DFT results

Task: estimate the MACE-MPA-0 (machine-learned potential) result for InScGaAlO6 (space group R3).
Answer: Hill shear modulus 83.11 GPa, modulus of elasticity (Hill average) 216.5 GPa, elastic constant C11 314.5 GPa, elastic constant C12 142.7 GPa, elastic constant C13 111.0 GPa and elastic constant C33 293.1 GPa

Task: estimate the DFT-PBEsol result for ordered In0.5Ga0.5N (space group Pmn2_1).
Answer: Hill shear modulus 74.97 GPa and modulus of elasticity (Hill average) 193.9 GPa

Task: estimate the SevenNet-l3i5 (machine-learned potential) result for ordered Cd0.5Zn1.5SO (space group Amm2).
Answer: Hill shear modulus 21.26 GPa, modulus of elasticity (Hill average) 58.10 GPa, highest Γ-point phonon frequency of the simulation cell 494.5 cm-1 and ΔE_mix vs. Amm2 CdZn3O4 and Amm2 CdZn3S4 21.42 meV per atom

Task: estimate the SevenNet-0 (machine-learned potential) result for Cu3In2AlO6 (space group C2/m).
Answer: Hill shear modulus 36.76 GPa, modulus of elasticity (Hill average) 101.1 GPa, Poisson's ratio from the Hill-averaged bulk and shear moduli 0.375, longitudinal sound speed in the polycrystalline material 5.605 km/s, isotropic aggregate V_S 2.506 km/s and θ_D^el 359.4 K

Task: estimate the MACE-MPA-0 (machine-learned potential) result for YInScAlO6 (space group R3).
Answer: Hill shear modulus 76.59 GPa, modulus of elasticity (Hill average) 197.4 GPa, elastic constant C11 300.8 GPa, elastic constant C12 142.3 GPa, elastic constant C13 85.36 GPa and elastic constant C33 211.8 GPa

Q: What does MACE-MPA-0 (machine-learned potential) give for MgCdZn2O4 (space group P3m1)?
A: The Hill shear modulus is 32.94 GPa, the modulus of elasticity (Hill average) is 89.52 GPa, the elastic constant C11 is 149.0 GPa, the elastic constant C12 is 83.25 GPa, the elastic constant C13 is 76.62 GPa and the elastic constant C33 is 184.8 GPa.

Task: estimate the PET-MAD-S 1.6 (machine-learned potential) result for Ta2VC3 (space group Immm).
Answer: Hill shear modulus 159.3 GPa and modulus of elasticity (Hill average) 394.2 GPa

Task: estimate the DFT-r2SCAN result for ordered Al0.25In0.25Ga0.5P0.75As0.25 (space group Pm).
Answer: Hill shear modulus 45.82 GPa, modulus of elasticity (Hill average) 115.4 GPa, ΔE_mix vs. Amm2 In2Ga2P3As and Amm2 Al2Ga2P3As 11.71 meV per atom, Poisson's ratio from the Hill-averaged bulk and shear moduli 0.260, empirical Vickers hardness estimate 6.918 GPa and longitudinal sound speed in the polycrystalline material 5.819 km/s

Task: estimate the SevenNet-l3i5 (machine-learned potential) result for Li4Mg2AuGa (space group R3m).
Answer: Hill shear modulus 11.00 GPa, modulus of elasticity (Hill average) 30.14 GPa, elastic constant C11 62.95 GPa, elastic constant C12 30.48 GPa, elastic constant C13 25.68 GPa and elastic constant C33 59.05 GPa

Task: estimate the SevenNet-l3i5 (machine-learned potential) result for ordered Mg0.125Cd0.125Zn0.75O (space group Cm).
Answer: Hill shear modulus 35.56 GPa, modulus of elasticity (Hill average) 97.18 GPa, highest Γ-point phonon frequency of the simulation cell 528.0 cm-1 and ΔE_mix vs. Pm MgZn3O4 and Pm CdZn3O4 3.376 meV per atom

Task: estimate the PET-MAD-S 1.6 (machine-learned potential) result for Ga13C2 (space group R-3m).
Answer: Hill shear modulus 36.60 GPa, modulus of elasticity (Hill average) 93.48 GPa, elastic constant C11 120.5 GPa, elastic constant C12 42.64 GPa, elastic constant C13 41.05 GPa and elastic constant C33 139.2 GPa

Task: estimate the SevenNet-l3i5+D3(BJ) (machine-learned potential) result for ordered Ba0.5Sr0.5FCl (space group Imma).
Answer: Hill shear modulus 19.28 GPa, modulus of elasticity (Hill average) 50.79 GPa, highest Γ-point phonon frequency of the simulation cell 309.2 cm-1, ΔE_mix vs. P4/nmm BaFCl and P4/nmm SrFCl 12.25 meV per atom, Poisson's ratio from the Hill-averaged bulk and shear moduli 0.317 and longitudinal sound speed in the polycrystalline material 4.117 km/s

Task: estimate the SevenNet-0 (machine-learned potential) result for InAlO3 (space group Cm).
Answer: Hill shear modulus 35.69 GPa, modulus of elasticity (Hill average) 95.31 GPa, highest Γ-point phonon frequency of the simulation cell 698.1 cm-1, Poisson's ratio from the Hill-averaged bulk and shear moduli 0.335, longitudinal sound speed in the polycrystalline material 5.199 km/s and isotropic aggregate V_S 2.589 km/s

Q: What does DFT-r2SCAN give for ordered Ba0.5Ca0.5SnO3 (space group Fm-3m)?
A: The Hill shear modulus is 100.3 GPa, the modulus of elasticity (Hill average) is 250.3 GPa, the highest Γ-point phonon frequency of the simulation cell is 816.7 cm-1, the Poisson's ratio from the Hill-averaged bulk and shear moduli is 0.247, the longitudinal sound speed in the polycrystalline material is 6.921 km/s and the isotropic aggregate V_S is 4.010 km/s.

Task: estimate the PET-OMAD-S (machine-learned potential) result for Ga2AlPAs2 (space group Imm2).
Answer: Hill shear modulus 38.38 GPa and modulus of elasticity (Hill average) 97.32 GPa

Q: What does PBE+D3 give for cubic perovskite CaRbF3?
A: The Hill shear modulus is 30.04 GPa, the modulus of elasticity (Hill average) is 75.89 GPa, the elastic constant C11 is 112.9 GPa, the elastic constant C12 is 23.68 GPa, the elastic constant C44 is 22.93 GPa and the Poisson's ratio from the Hill-averaged bulk and shear moduli is 0.263.
As measured, it has a shear modulus of 27.28 GPa (cubic perovskite, 298 K, Hill average of measured single-crystal elastic constants, ultrasonic pulse) and a Poisson's ratio of 0.27 (cubic perovskite, 298 K, Hill average of measured single-crystal elastic constants, ultrasonic pulse).

Q: What does MACE-MPA-0 (machine-learned potential) give for ZrFe6SiGe5 (space group P-6m2)?
A: The Hill shear modulus is 89.02 GPa, the modulus of elasticity (Hill average) is 222.7 GPa, the highest Γ-point phonon frequency of the simulation cell is 360.1 cm-1, the ΔE_mix vs. P6/mmm ZrFe6Ge6 and P6/mmm ZrFe6Si6 is -12.40 meV per atom, the Poisson's ratio from the Hill-averaged bulk and shear moduli is 0.251 and the longitudinal sound speed in the polycrystalline material is 5.898 km/s.

Task: estimate the PET-MAD-S 1.6+D3(BJ) (machine-learned potential) result for In5Ga2N7 (space group R3m).
Answer: Hill shear modulus 60.99 GPa, modulus of elasticity (Hill average) 161.2 GPa, elastic constant C11 248.2 GPa, elastic constant C12 104.5 GPa, elastic constant C13 88.57 GPa and elastic constant C33 300.2 GPa

Q: What does SevenNet-l3i5 (machine-learned potential) give for Ba2BiPbO6 (space group C2/m)?
A: The Hill shear modulus is 42.22 GPa, the modulus of elasticity (Hill average) is 111.4 GPa, the highest Γ-point phonon frequency of the simulation cell is 460.1 cm-1, the ΔE_mix vs. C2/m BaBiO3 and C2/m BaPbO3 is -7.948 meV per atom, the Poisson's ratio from the Hill-averaged bulk and shear moduli is 0.319 and the longitudinal sound speed in the polycrystalline material is 4.530 km/s.

Q: What does PET-OMat-S (machine-learned potential) give for In3Al2GaAs3Sb3 (space group P31m)?
A: The Hill shear modulus is 21.75 GPa, the modulus of elasticity (Hill average) is 56.09 GPa, the highest Γ-point phonon frequency of the simulation cell is 279.5 cm-1 and the ΔE_mix vs. P3m1 InGaAsSb and P3m1 InAlAsSb is 0.616 meV per atom.

Task: estimate the PET-OMAD-S (machine-learned potential) result for Ta6AsP5 (space group P-62m).
Answer: Hill shear modulus 111.7 GPa, modulus of elasticity (Hill average) 280.7 GPa, highest Γ-point phonon frequency of the simulation cell 387.9 cm-1 and ΔE_mix vs. P63/mmc TaAs and P63/mmc TaP 1.524 meV per atom

Q: What does PET-MAD-S 1.6 (machine-learned potential) give for Al8AsP3Sb4 (space group I-4m2)?
A: The Hill shear modulus is 34.73 GPa, the modulus of elasticity (Hill average) is 87.69 GPa, the highest Γ-point phonon frequency of the simulation cell is 375.4 cm-1, the ΔE_mix vs. P-4m2 Al2AsSb and P-4m2 Al2PSb is 1.085 meV per atom, the Poisson's ratio from the Hill-averaged bulk and shear moduli is 0.263 and the empirical Vickers hardness estimate is 5.244 GPa.

Q: What does MACE-MPA-0 (machine-learned potential) give for Ba2ZrRuO6 (space group P4/mmm)?
A: The Hill shear modulus is 73.72 GPa, the modulus of elasticity (Hill average) is 191.1 GPa, the elastic constant C11 is 254.4 GPa, the elastic constant C12 is 113.8 GPa, the elastic constant C13 is 104.1 GPa and the elastic constant C33 is 253.7 GPa.

Q: What does PET-OMAD-S (machine-learned potential) give for ordered PdTe1.25Se0.75 (space group P3m1)?
A: The Hill shear modulus is 23.84 GPa, the modulus of elasticity (Hill average) is 64.36 GPa, the highest Γ-point phonon frequency of the simulation cell is 194.9 cm-1, the ΔE_mix vs. P-3m1 PdTe2 and P-3m1 PdSe2 is 3.455 meV per atom, the Poisson's ratio from the Hill-averaged bulk and shear moduli is 0.350 and the longitudinal sound speed in the polycrystalline material is 3.550 km/s.